First-principles data

- PrErH₂Cl₄ (space group #187), Mg_Er, in equilibrium with the phases into which the crystal would decompose: r2SCAN+rVV10 with HSE06 band edges defect formation energy with EF halfway between the VBM and CBM 2.96 eV
- AgCuZnSnTe₄ (space group #82), V_Zn, in the growth that favours it most: r2SCAN+rVV10 with HSE06 band edges (remark: further charges may be stable) defect formation energy with EF halfway between the VBM and CBM 0.85 eV